First-principles data

Crystal; Symmetry; Functional; Result
V₂W₂O₁₁; P1̄; r2SCAN+U; net moment 0.0 μB/atom
V₅ReH₃; Cm; DFT-r2SCAN; energy of formation -0.2 eV/atom
Sr2Nd4Y2Bi4O6Te; I4/mmm; DFT-r2SCAN; "contrast of the reflectance between polarisations at 633 nm 29 points; redness a* less yellowness b* 47"
ordered MgTe₀.₅S₀.₅; R3m; r2SCAN+rVV10 with independent particles and HSE06's gap; "spread of the onset of absorption between polarisations 0.22 eV; electronic permittivity by independent particles 4.69; limiting solar efficiency of a film 500 nm thick 6.2 %; absorption coefficient at 589 nm 0.00 per μm"
Ti3Ta4W12Ru4Os4Sn3; Cmmm; DFT-r2SCAN; Young's modulus 354 GPa
Y5Si3; P63/mcm; r2SCAN+rVV10; "ratio of the second-greatest to the greatest of the three principal plasma energies 0.98; share of sunlight that a flat surface absorbs 52 %; transmittance of daylight through a film 10 nm thick 29 %; plasmonic quality −ε1/ε2 at 633 nm 0.00; reflectance at 633 nm 48 %; contrast of the reflectance between polarisations at 633 nm 2 points"
Be₂SiP₂Se; I4̄m2; r2SCANh; calculated band gap 2.0 eV
MnGe₂O₅; Pnma; DFT-HSE06; "largest atomic moment 4.15 μB; magnetisation 0.00 T; lead of parallel spins over the best other order -28 meV per magnetic atom"